{"formula": "Ag2BrI3", "sg": "Pm", "xc": "TPSS", "density of states within about 0.4 eV of the Fermi energy [states/eV per atom]": 0.559}
{"formula": "orthorhombic Hf2NbRh6Zn3", "sg": "Immm", "xc": "SOGGA11", "density of states within about 0.4 eV of the Fermi energy [states/eV per atom]": 0.478}
{"formula": "triclinic HfZrTi8Mn2", "sg": "P-1", "xc": "PBEsol", "density of states within about 0.4 eV of the Fermi energy [states/eV per atom]": 1.005, "Hill-averaged shear modulus GH [GPa]": 59.05, "Young's modulus E in the Hill approximation [GPa]": 153.9, "max. Γ phonon freq. (computed cell) [cm⁻¹]": 286.0, "ΔE_mix vs. C2/m ZrTi4Mn and C2/m HfTi4Mn [meV per atom]": 0.010, "Poisson's ratio from the Hill-averaged bulk and shear moduli": 0.303}
{"formula": "tetragonal MnV2", "sg": "I41/amd", "xc": "SCAN", "remark": "doubtful", "density of states within about 0.4 eV of the Fermi energy [states/eV per atom]": 1.017, "spin polarisation in the vicinity of the Fermi level [%]": 3.02, "largest on-site spin moment [Bohr magnetons]": 3.344}
{"formula": "Zr8ZnCdGa2", "sg": "P422", "xc": "OFR2", "density of states within about 0.4 eV of the Fermi energy [states/eV per atom]": 1.130}
{"formula": "monoclinic Sc3Co6ZnIn2", "sg": "C2/m", "xc": "BEEF-vdW", "density of states within about 0.4 eV of the Fermi energy [states/eV per atom]": 0.857}
{"formula": "tetragonal Ge6MoWCo4", "sg": "I4/mmm", "xc": "HSE06", "density of states within about 0.4 eV of the Fermi energy [states/eV per atom]": 0.470}
{"formula": "orthorhombic NbMo2W", "sg": "Ama2", "xc": "r²SCAN+SOC", "density of states within about 0.4 eV of the Fermi energy [states/eV per atom]": 0.684, "ΔE_mix vs. Pm-3n Nb3W and Pm-3n Mo3W [meV per atom]": -29.83}
{"formula": "tetragonal TaV3Pd4", "sg": "I4mm", "xc": "LDA", "density of states within about 0.4 eV of the Fermi energy [states/eV per atom]": 0.970}
{"formula": "B2 AuMg", "xc": "r²SCAN", "density of states within about 0.4 eV of the Fermi energy [states/eV per atom]": 0.263, "max. Γ phonon freq. (computed cell) [cm⁻¹]": 254.8}
{"formula": "tetragonal IrCo2AlGa2", "sg": "I4mm", "xc": "r²SCAN", "density of states within about 0.4 eV of the Fermi energy [states/eV per atom]": 0.327, "spin polarisation in the vicinity of the Fermi level [%]": 29.01, "max. Γ phonon freq. (computed cell) [cm⁻¹]": 364.7, "largest on-site spin moment [Bohr magnetons]": 0.592, "ΔE_mix vs. P4/mmm IrCo2Al3 and P4/mmm IrCo2Ga3 [meV per atom]": 6.581}
{"formula": "tetragonal Hf8Rh2AgAu", "sg": "I4/mmm", "case": "(110) in-plane biaxial strain of -2%", "xc": "HSE06", "density of states within about 0.4 eV of the Fermi energy [states/eV per atom]": 0.440, "E_strained − E_unstrained [meV per atom]": 11.04, "⟨σ∥⟩ (tension positive) [GPa]": -4.398}